First-principles data

Task: estimate the r2SCAN+rVV10 result for Na substituting for V in A15 V3Pd (space group Pm-3n) (1 in 24).
Answer: density of states N(E) averaged over approximately E_F ± 0.4 eV 1.133 states/eV per atom

Q: What does HSE give for a neutral missing Zn atom in tetragonal Ir2Zn2B (space group P4/mbm, #127) (40-atom supercell, referenced to the pure elements) (remark: doubtful: it includes the strain energy of another functional's geometry)?
A: The defect formation enthalpy ΔH_f is 1.47 eV.

Task: estimate the HISS result for In-site Ti in B2 PdIn (with 6.25% titanium).
Answer: density of states N(E) averaged over approximately E_F ± 0.4 eV 0.333 states/eV per atom

Task: estimate the r²SCAN result for a neutral Ag-on-Ge antisite in AgAlGeSe4 (space group I-4) (35-atom cell).
Answer: total spin magnetic moment of the cell 1.069 μB and highest spin magnetic moment among all atomic sites 0.117 μB

Task: estimate the GGA-PBEsol result for Nb-site Hf in monoclinic TiNbWAl9 (space group Cm, #8) (site fraction 1/5).
Answer: substitutional energy 0.18 eV

Task: estimate the HSE result for the tetragonal Cs2GeI4 (100) surface (space group I4/mmm, #139) (d_slab = 11.6 Å).
Answer: surface energy γ 0.10 J/m²

Q: What does HISS give for the monoclinic BaN3Cl (010) surface (space group P21/m, #11) (d_slab = 6.7 Å)?
A: The ionization energy is 6.76 eV.

Q: What does r2SCAN+D3(BJ) give for neutral H at an interstitial site in hexagonal ZrNbN2 (space group P63mc, #186) (32-atom supercell, referenced to the pure elements) (remark: doubtful)?
A: The defect formation enthalpy ΔH_f is 1.04 eV.

Task: estimate the GGA-PBEsol result for the monoclinic PdAgF4 (100) surface (space group C2/m, #12) (d_slab = 7.1 Å).
Answer: average nearest-neighbor distance ⟨d_NN⟩ 2.049 angstrom, film thickness measured between the outermost atomic centers 6.157 angstrom and min. internuclear distance 1.965 angstrom

Task: estimate the r²SCAN result for FePt4Zn (space group P4/mmm).
Answer: magnetic moment per atom 0.65 μB per atom

Task: estimate the HSE result for the orthorhombic CaPtAs (110) surface (space group Pmc21, #26) (d_slab = 7.8 Å).
Answer: electron affinity χ 3.24 eV

Task: estimate the HSE result for the (11-20) surface of BaCa2Br6 (space group P-31m) (14.7 Å film).
Answer: surface energy γ 0.22 J/m²